DFT results

1. CoPSe(100) surface in P2$_1$/c, t$_{film}$ = 11.1 Å: BEEF-vdW CBM depth below vacuum 4.89 eV
2. CsRb$_3$Mg$_4$P$_4$ in I4mm: TASK CBM effective mass 0.43 m₀
3. Br6Li2U in P-31c, trigonal, two-dimensional (2D) nanosheet, 2-layer slab: rVV10+SOC (remark: not the ground state; doubtful) computed energy gap 0.17 eV
4. TiNb$_5$Rh$_4$Cu$_4$Al$_2$ in Fmm2: PET-OMAD-S (machine-learned potential) G$_H$ 46.66 GPa, VRH Young's modulus 128.4 GPa, maximum zone-centre vibrational frequency of the computational cell 312.0 1/cm, alloy formation enthalpy from the Pmm2 parent compounds Ti$_3$Rh$_2$Cu$_2$Al and Nb$_3$Rh$_2$Cu$_2$Al -4.877 meV per atom, Poisson's ratio ν$_H$ in the Hill approximation 0.376, isotropic aggregate V$_P$ 5.193 km s⁻¹
5. FeSi in Pm-3m, Os substituting for Fe, 3.12% Os: rMS-RPBEl (remark: doubtful) electronic DOS in a window of about ±0.4 eV centered on the Fermi energy 0.273 states/eV per atom
6. CsBeBr$_3$ in C2/m, neutral cesium vacancy defect ($\mathrm{Vac_{Cs}}$), 40-site supercell, all Δμ = 0 relative to the elemental phases: GGA-PBEsol energy of formation 5.00 eV
7. Co2PtAl4 in C2/m: GGA-PBEsol electronic DOS in a window of about ±0.4 eV centered on the Fermi energy 0.420 states/eV per atom, alloy formation enthalpy from the R$\bar{3}$m parent compounds Pt$_3$Al$_4$ and Co$_3$Al$_4$ 0.851 meV per atom
8. Nb4AsP3 in Cm, Sb substituting for As (site 1 of 2), 1 in 4: BEEF-vdW (remark: doubtful: it includes the strain energy of another functional's geometry) substitution energy 1.63 eV